{"compound": "Mn2ZnC (manganese zinc carbide)", "space_group": "P6_3/mmc", "system": "(10-10) slab, t_film = 12.2 Å", "method": "HSE", "density of states within about 0.2 eV of the Fermi level [states/eV per atom]": 0.275, "spin polarisation near the Fermi level [%]": -25.66, "largest spin moment on one atom [μB]": 3.676}
{"compound": "luzonite Cu3AsS4", "system": "substitutional Te on the Cu site (site 1 of 2), 1 of 12 replaced", "method": "HSE", "density of states within about 0.4 eV of the Fermi level [states/eV per atom]": 0.267}